First-principles data

r²SCAN-L gives ZrMo2Ga4 in I4/mmm an E_form of -0.28 eV/atom. PBEsol predicts that a neutral vacancy on the nickel sublattice in Ni1 Pd6 Ti1 in P4/mmm (32-atom cell) (remark: doubtful) has a DOS near EF (about ±0.4 eV) of 1.134 states/eV per atom, a spin polarization near EF of -5.43 % and a highest spin moment of any atom of 0.600 μ_B. EAM (force field) predicts that Mo5 Ta7 W4 in P4̄3m has a bulk modulus B of 235 GPa. rev-vdW-DF2 gives S2 Ta1 in R3̄m a DOS near EF (about ±0.4 eV) of 0.455 states/eV per atom. HSE06 predicts that a (100) film of Au2Ag3 (about 10 Å thick) (remark: doubtful) has a DOS near EF (about ±0.2 eV) of 0.219 states/eV per atom. HSEsol predicts that the Ag1 Au1 Mn1 (110) surface in I4mm (11.8 Å film) (remark: doubtful) has a DOS near EF (about ±0.2 eV) of 0.317 states/eV per atom. HSE06 predicts that Ba1 Mg2 Pt1 Si1 in I4mm has a DOS near EF (about ±0.4 eV) of 0.321 states/eV per atom. SCAN+rVV10 gives a cobalt atom occupying an iron lattice site in Fe1 Nb2 V3 in R3̄m (1 in 4) (remark: doubtful: it includes the strain energy of another functional's geometry) a substitution energy E_sub of 0.02 eV. r2SCAN gives the Au1 Cl2 K1 (112̄0) surface in P6₃/mmc (9.9 Å film) an electron affinity (EA) of 2.30 eV. r2SCAN gives a neutral native indium interstitial in Ca2 Co1 In8 in P4/mmm (33-atom cell) a max. displacement of host atoms of 0.209 Å. HSE06 predicts that InGaAl2N4 in C2/m has a theoretical smallest valence-to-conduction band gap at the same k-point of 3.492 eV. PBEsol+D3(BJ)-ATM gives a neutral vacancy on the sulfur sublattice in Np1 S1 in Fm3̄m (32-atom cell, S-rich) (remark: doubtful: it includes the strain energy of another functional's geometry) an E_form of 5.72 eV. r2SCAN gives B2 Fe2 Nb1 Ta1 in Amm2 a DOS near EF (about ±0.4 eV) of 0.340 states/eV per atom, a spin polarization near EF of -14.93 % and a highest spin moment of any atom of 2.623 μ_B. r²SCAN+D3(BJ) gives an indium atom occupying a tin lattice site (next to 6 S) in ordered SnS₁.₂Se₀.₈ in Cm (1 in 10) a substitution energy E_sub of 0.54 eV. r2SCAN gives P substituting for O in BaBi2O6 in P-31m (1 in 18) a theoretical largest Eg near the Fermi energy of 0.610 eV and a theoretical gap between the highest occupied and lowest unoccupied levels of 0.000 eV. Experimentally, undoped BaBi2O6 (P-31m) has an optical gap of 1.93 eV (diffuse reflectance). PET-OMAD-S (machine-learned potential) gives an arsenic atom occupying a selenium lattice site in a sheet of Sb1 Sc1 Se1 Te2 (1 in 4) a substitution energy E_sub of 1.49 eV. PET-OMat-S (machine-learned potential) predicts that Pb3 Se2 Sn1 Te2 in Fmm2 has a cell volume per atom of 33.0 Å^3/atom. r2SCAN predicts that the Ni1 Pd1 Sb1 (110) surface in F4̄3m (10.4 Å film) has a theoretical bandgap energy of 0.00 eV. PBEsol+U predicts that Ca1 Cu1 O2 in P4/mmm has a DOS near EF (about ±0.4 eV) of 0.174 states/eV per atom. PBEsol predicts that the Ge3 Se1 Sn2 Te4 (112̄0) surface in R3m (8.7 Å film) has an E_vac − E_VBM of 4.61 eV. PET-OMAD-S (machine-learned potential) gives Al4 Ga3 In1 N6 P2 in Cm a Voigt–Reuss–Hill shear modulus of 72.49 GPa, a Young's modulus (Voigt–Reuss–Hill average) of 185.9 GPa, a highest Γ-point phonon frequency of the simulation cell of 613.3 cm⁻¹, an excess enthalpy over a mechanical mixture of Cmm2 Ga₂Al₂N₃P and Cmm2 In₂Al₂N₃P of 15.29 meV atom⁻¹, a Poisson's ratio (Voigt–Reuss–Hill average) of 0.282 and a Vickers hardness (empirical model) of 10.95 GPa. HSE06 predicts that the Cs2 H6 Si1 (110) surface in Fm3̄m (8.9 Å film) has an E_vac − E_VBM of 4.87 eV. DD-r²SCANH gives a sulfur atom occupying an iodine lattice site in Ba1 H4 I2 O2 in C2/c (1 in 8) (remark: doubtful: the result may have an error that comes from the set-up or the analysis) a highest spin moment of any atom of 0.587 μ_B. r2SCAN gives a neutral In vacancy in In2GaAl3Sb6 in P-4m2 (24-atom cell) a mean radial shift ⟨Δr⟩ of the defect's first neighbours (negative if inward) of -0.205 Å and a max. displacement of host atoms of 0.226 Å.